Within r2SCAN, a Cr dopant on a Si site in 3C-silicon carbide (charge +1, 1 unpaired electron) is found to have a d(Cr–C) for the 4 closest C atoms of 1.90 Å and a radial force constant k$_r$ between Cr and each of its 4 nearest C neighbours of 11.4 eV/Å².